{"compound": "sapphire (Al2O3)", "system": "substitutional C impurity at the Al site (CAl), overall spin moment 0 μB when the defect charge is +1, 1 μB when it is 0", "method": "DFT-r2SCAN", "remark": "such barriers missed their lab check, and real ones can be far lower", "classical barrier for electron capture at charge state +1 (configuration-coordinate diagram) [eV]": 0.61, "electron capture barrier from Marcus theory (initial charge state +1) [eV]": 0.25, "hole capture barrier Eb (classical, CCD, initial charge state q = 0) [eV]": 0.56, "Marcus-theory energy barrier to hole capture, initial charge 0 [eV]": 0.44}
{"compound": "cleavage of the Si–O bond by H3PO4 in water for the Si(OH)2F-OSi(OH)3 cluster model of SiO2", "system": "explicit solvation by 6 further H2O, 1 mol dm⁻³ etchant, by an associative mechanism", "method": "ωB97M-V/SMD//B3LYP-D4", "remark": "this method missed its lab check", "relative Gibbs energy of the post-reaction complex (25 °C, separated reactants as zero) [kJ/mol]": 16.4}
{"compound": "RhCl(PF3)2(ads) on B-precovered Rh(111) with an B areal density of 23.5 × 10^14 cm⁻²", "system": "slab area 1.57 × 10⁻¹⁴ cm² per cell", "method": "r2SCAN+rVV10//rev-vdW-DF2", "remark": "the same calculation in rev-vdW-DF2 missed its lab check on clean surfaces; the surface itself rearranges; a bond is so stretched that an adsorbate may be little more than its pieces; the layer rearranges into a higher form than its reference, and a lower one may exist; it may split as it lands; the layer has a lower arrangement that the search missed; the search may have missed a lower arrangement of the layer; the slab's lower magnetic state isn't used", "E_ads (negative if bound) [eV]": -4.31}
{"compound": "hexagonal Zr", "space_group": "P6_3/mmc", "system": "vacancy-assisted Sb migration, replacing zirconium, with a zirconium-site vacancy as its partner", "method": "RPBE on r2SCAN geometries", "remark": "the same calculation in r2SCAN missed its lab check on differences between solutes", "activation energy of diffusion with equilibrium vacancies [eV]": 2.78, "Ea for diffusion at constant cv [eV]": 0.72}
{"compound": "bare w-ZnO(10-10)", "system": "C atom (in C2H3O2; bonded to 2 O and C) of reacted acetic acid (split into C2H3O2 (on Zn) and H (on O)), surface coverage 0.75 nm⁻²", "method": "r2SCAN on r2SCAN+rVV10 geometries", "remark": "other products may be lower", "C Bader charge (ground state) [e]": 1.67}
{"compound": "monoclinic Ga2O3", "system": "Ca–Ga defect pair (Ca_Ga–Ga_i), charge 0, on the Ga site with 6 O at 1.94 to 2.07 Å, atom: O with 2 Ga at 1.79 to 1.86 Å and 1 Ca at 2.17 Å, 2.2 Å from the defect", "method": "HSE06 ΔSCF on r2SCAN geometries", "remark": "such values missed their lab check", "O 1s XPS chemical shift vs. the equivalent site in the defect-free crystal [eV]": -0.95, "O 1s XPS chemical shift vs. the mean of all oxygen sites in the defect-free crystal [eV]": -1.18}
{"compound": "gaseous ZrCl3(dmp)", "system": "name: trichloro(3-dimethylaminopropyl)zirconium", "method": "binary-encounter-Bethe (BEB) theory on G0W0 levels//ωB97X-D3(BJ)", "remark": "not checked against measurements", "electron-impact ionisation rate coefficient for Maxwellian electrons at kT = 2 eV [m³/s]": 7e-16, "electron-impact ionisation rate coefficient for Maxwellian electrons at kT = 3 eV [m³/s]": 6.2e-15, "electron-impact ionisation rate coefficient for Maxwellian electrons at kT = 5 eV [m³/s]": 4.2e-14, "electron-impact ionisation rate coefficient for Maxwellian electrons at kT = 10 eV [m³/s]": 2.2e-13}
{"compound": "amorphous InGaZnO4 (cooled at 3 K/ps)", "system": "Ga atom (bonded to 4 O; 2.64 Å from the defect) at interstitial H (charge -1; as H on metal; nearest metals Ga at 1.8 Å, In at 1.9 Å, Ga at 2.6 Å, In at 2.8 Å and Zn at 3.5 Å)", "method": "DFT-r2SCAN", "remark": "not checked against measurements; a learned potential made the glass; usually not the lowest form at this charge; includes a lasting rearrangement of the glass; without the cell's charged background, about 0.2 eV higher per unit of positive charge; with the core hole its sign may differ", "initial-state contribution to the Ga 1s binding energy shift from the average over Ga atoms in the defect-free film [eV]": 0.17, "initial-state Ga 1s core-level binding energy shift relative to the same atom in the defect-free structure [eV]": -0.05}
{"compound": "gaseous Te(OH)(OtBu)", "system": "name: (tert-butoxo)(hydroxo)tellurium", "method": "binary-encounter-Bethe (BEB) theory on Hartree-Fock orbitals with an ωB97M-V threshold", "remark": "this method missed its lab check", "maximum total electron ionization cross section σ_max [Å²]": 18.0}
{"compound": "(101) surface of α-cristobalite SiO2 with 4.9 Q³ silanols/nm²", "system": "band of the antisymmetric C-H stretch of CH3 bonded to N (the higher in wavenumber of 2 such; 2 modes per cell) at the reacting site before the step O-Hf(C5H5)(NMe2)(OH)* + H2O → O-Hf(C5H5)(OH)2* + HNMe2 (earlier: HfCp(NMe2)3 binds at O-H and loses NMe2 as HNMe2, then H2O replaces the grafted group's NMe2 with OH, releasing HNMe2), computational cell 1.6 nm² in area", "method": "rev-vdW-DF2", "remark": "such values missed their lab check in r2SCAN+rVV10", "intensity-weighted mean harmonic frequency [1/cm]": 3006}
{"compound": "3C-SiC", "space_group": "F-43m", "system": "N on C's site next to a vacancy of C, 3C polytype, charge -1, Cs symmetry, atom: the defect's N, with 3 Si as neighbours", "method": "DFT-r2SCAN", "on-site force constant along the stiffest axis (all other atoms fixed) [eV/Å²]": 26.3, "on-site force constant along the intermediate principal axis (all other atoms fixed) [eV/Å²]": 25.8, "self-force constant along the softest principal axis with the rest of the lattice frozen [eV/Å²]": 10.7}
{"compound": "HfSiO4", "space_group": "I41/amd", "system": "Si on Hf's site next to Si on Hf's site, in its lowest form at each charge", "method": "DFT-r2SCAN", "remark": "not checked against measurements", "ΔV_rel (q = -2, EF = EV) [Å^3]": 11.4, "defect relaxation volume in charge state -2 at EF = E_CBM [Å^3]": 3.5, "change in formation energy per unit tensile biaxial strain in the (001) plane for charge state -2 with the Fermi level at the valence band maximum [meV/%]": -145, "strain derivative of the defect formation energy for uniaxial stress along [100] (tensile strain positive), charge state -2, EF at the VBM, minimum over defect orientations [meV/%]": -73, "maximum strain derivative of the defect formation energy over orientations, uniaxial tension along [100], charge state -2, Fermi level at the VBM [meV/%]": -64}
{"compound": "homogeneous gas reaction TiI4 + GeH2 → Ti(GeH2I)I3 (bond insertion)", "method": "ωB97M-V//ωB97X-D3(BJ)", "remark": "this method missed its lab check on activation energies", "enthalpy of the singlet transition state for step 2 of 2 relative to the separated reactants at 298 K [kJ/mol]": -120.5}
{"compound": "CuAl2", "space_group": "I4/mcm", "system": "W-O pair (W on Al's site and interstitial O), θ phase structure, 96-site supercell, 2.22 Å apart, sharing no host neighbours, O beside 3 Al", "method": "RPBE on rescaled r2SCAN geometries", "remark": "not checked against measurements; the interaction reaches far, so further shells and periodic images may matter", "binding energy (positive for attraction) [eV]": -0.673}
{"compound": "zinc-blende BN", "system": "interstitial Si atom (Si_i)", "method": "G0W0 from r2SCAN + r2SCAN relaxation energies", "remark": "a lower state may be missing; the guest may have taken a host atom's site; not converged with the cell's size; the host's gap may be too narrow; not checked against measurements", "(0/-1) CTL above the VBM [eV]": 5.89}
{"compound": "aqueous cleavage of the Si-N bond of Si(OPO(OH)2)(OH)2-NHSiH3 (a cluster model of nitride in phosphoric acid) by HO2⁻ (keeping its O-O bond)", "system": "explicit solvation by 3 further H2O, 1 mol dm⁻³ etchant, by an associative mechanism", "method": "ωB97M-V/C-PCM//B3LYP-D4", "remark": "this method missed its lab check", "relative Gibbs energy of the pre-reactive complex (25 °C, separated reactants as zero) [kJ/mol]": -98.0, "ΔG‡(TS1) relative to separated reactants (Si–O formation + 2 H transfers, 25 °C) [kJ/mol]": -28.5, "Gibbs free energy of the intermediate (adduct) relative to the separated reactants at 25 °C [kJ/mol]": -79.7, "Gibbs free energy of TS2 (Si–N bond cleavage) relative to the separated reactants at 25 °C [kJ/mol]": -66.9, "relative Gibbs energy of the post-reaction complex (25 °C, separated reactants as zero) [kJ/mol]": -107.8}